Co2Ag in I4/mmm | r²SCAN (remark: doubtful: it relaxed to a cell whose proportions differ from the given one's by over 8%) | volume 13.2 Å³ per atom
V₂Se₃ in C2/m, +0.8% uniaxial strain along [010] | rVV10 | volume 20.3 Å³ per atom